First-principles data

| compound | symmetry | case | method | remark | vertical emission energy for radiative electron capture at charge state +1 [eV] | E<sub>abs</sub> for electron photoemission to the conduction band from q = 0 (vertical) [eV] | vertical photoluminescence energy for hole capture at charge 0 [eV] | vertical photoionization energy for hole emission from charge state +1 [eV] |
|---|---|---|---|---|---|---|---|---|
| C | Fd-3m | Y<sub>C</sub> center, total magnetic moment 0 μB for q = +1 and 1 μB for q = 0 | HSE06 hybrid DFT | the spin is unsure; may be a broken-symmetry spin state; such energies were too low in their lab check | 4.04 | 4.22 | 1.08 | 1.25 |